r2SCAN+rVV10 gives monoclinic CuAl (001) on top of tetragonal dimolybdenum boride (001) a work of separation W_sep of 4.27 J/m2, a shortest film–substrate distance of 2.50 Å and a ΔΦ (CuAl relative to Mo2B) of -1.06 eV.
r2SCAN with HSE06 band edges predicts that dititanium nitride on aluminum nitride (10-10) (remark: this method failed its lab check) has a ΦBn of 2.63 eV and a ΦBp of 2.97 eV.
r2SCAN+rVV10 with HSE06 band edges gives Fm-3m ThP(100) on R-3c InF3(11-20) (remark: this method failed a lab check: a barrier's change between two metals on one substrate) a ΦBn of 0.22 eV and a ΦBp of 6.22 eV.
r2SCAN+rVV10 gives orthorhombic ruthenium diphosphide (010) on top of orthorhombic BaAu2P4 (001) a shortest film–substrate distance of 2.19 Å.